Calculated properties

Within HSE06 on r2SCAN geometries, an O atom (bonded to 2 In and 1 Zn; 3.14 Å from the defect) at an O vacancy with one H 4.1 Å away (charge +1; as H on metal; the missing O was bonded to 2 Ga and 1 Zn; the metals nearest to the vacant site are Zn at 2.0 Å, Ga at 2.5 Å, Ga at 3.3 Å, In at 3.6 Å and In at 3.7 Å) in amorphous InGaZnO4 of low density (4.75 g/cm³) (remark: such values missed their lab check; a learned potential made the glass; includes a lasting rearrangement of the glass) is found to have a ¹⁷O quadrupolar coupling constant C_Q of 6.31 MHz.

Within HSE06 on r2SCAN geometries, an O atom (bonded to 1 In, 2 Ga and 1 Zn at 1.91 to 2.34 Å) in amorphous In-Ga-Zn oxide (In:Ga:Zn = 2:3:1) (defect-free, quenched sample 8) (remark: such values missed their lab check; a learned potential made the glass; the sign means little, as η is near 1) is found to have a ¹⁷O quadrupolar coupling constant C_Q of -1.99 MHz.

An O atom (bonded to 3 Ga and 1 Zn; 3.43 Å from the defect) at an O vacancy holding two H (charge +2; as one H on metal and a hydroxyl; the missing O was bonded to 2 Ga and 1 Zn; nearest metals Ga at 1.8 Å, Ga at 1.9 Å, Zn at 3.2 Å, Ga at 3.4 Å and Ga at 3.5 Å) in amorphous Ga-Zn-O with Ga:Zn = 2:1 was studied in HSE06 on r2SCAN geometries (remark: such values missed their lab check; a learned potential made the glass), where its ¹⁷O quadrupolar coupling constant C_Q equals 2.98 MHz.

An O atom (bonded to 2 In and 2 Ga; 2.65 Å from the defect) at an O vacancy with one H 4.3 Å away (charge -1; as H on metal; the missing O was bonded to 1 In and 2 Ga; the metals nearest to the vacant site are Ga at 1.6 Å, Ga at 1.7 Å, In at 1.8 Å, Ga at 2.7 Å and Ga at 4.2 Å) in amorphous In-Ga-O with In:Ga = 1:1 was studied in LAK on r2SCAN geometries (remark: such values missed their lab check; a learned potential made the glass; metals trap two of the electrons, and in HSE06 such forms are almost never as stable as charge +1), where its ¹⁷O quadrupolar coupling constant C_Q equals 2.23 MHz.

An O atom (bonded to 2 In and 1 Ga; 2.94 Å from the defect) at an O vacancy (charge +2; the missing O was bonded to 1 In and 3 Zn; nearest metals Zn at 1.9 Å, Zn at 2.1 Å, In at 2.5 Å, Zn at 2.6 Å and Zn at 3.1 Å) in amorphous In-Ga-Zn oxide (In:Ga:Zn = 2:1:3) was studied in LAK on r2SCAN geometries (remark: such values missed their lab check; a learned potential made the glass), where its ¹⁷O quadrupolar coupling constant C_Q equals 5.14 MHz.

Within DFT (r2SCAN), an O atom (bonded to 1 In and 2 Ga; 3.35 Å from the defect) at an O vacancy holding one H (charge -1; as H on metal; the missing O was bonded to 1 In, 1 Ga and 1 Zn; nearest metals Zn at 1.9 Å, Ga at 1.9 Å, In at 2.2 Å, Ga at 3.2 Å and In at 3.7 Å) in amorphous indium gallium zinc oxide with an atomic ratio of In:Ga:Zn = 3:2:1 (remark: such values missed their lab check; a learned potential made the glass; metals trap two of the electrons, and in HSE06 such forms are almost never as stable as charge +1) is found to have a ¹⁷O quadrupolar coupling constant C_Q of 5.23 MHz and an EFG asymmetry parameter η of 0.51.

An O atom (bonded to 3 Ga; 2.72 Å from the defect) at an O vacancy holding two H (charge +2; as one H on metal and a hydroxyl; the missing O was bonded to 3 Ga; nearest metals Ga at 1.8 Å, Ga at 1.9 Å, Ga at 2.3 Å, Ga at 3.0 Å and Ga at 3.7 Å) in amorphous Ga2O3 (a-Ga2O3) was studied in HSE06 on r2SCAN geometries (remark: such values missed their lab check; a learned potential made the glass), where its ¹⁷O quadrupolar coupling constant C_Q equals 4.91 MHz.

Within HSE06 on r2SCAN geometries, an O atom (bonded to 1 In and 3 Zn at 1.93 to 2.19 Å) in amorphous In-Zn-O with In:Zn = 1:3 (quenched sample no. 6, free of defects) (remark: such values missed their lab check; a learned potential made the glass) is found to have a ¹⁷O quadrupolar coupling constant C_Q of 3.02 MHz.